AlLiGeTe4 (No. 82), (101)-oriented surface; r2SCAN+rVV10 (remark: may be polar); surface formation energy: 0.49 J/m^2